[r2SCAN meta-GGA] 4H-SiC (P63mc), C on Si's site next to Cl on C's site, on the hexagonal site of C and the quasi-cubic site of Si, net spin 0 μB at charge +3 and 1 μB at charge +2, in a metastable form at charge +2 (remark: such barriers missed their lab check, and real ones can be far lower): Marcus barrier for electron capture in charge state +3 = 2.01 eV, classical barrier to hole trapping by the defect in charge state +2, from configuration-coordinate curves = 0.02 eV, Marcus barrier for valence-band hole capture by the +2 charge state = 0.02 eV